1. monoclinic ZrPtSe4 (zirconium platinum selenide) (P2/m), at 8 GPa: PBE+D3(BJ) volume 19.3 Å³/atom
2. rhombohedral ordered Sc0.6Ga0.4N (R-3m): DFT (PBEsol) m_h* (harmonic average over directions) 0.619 m₀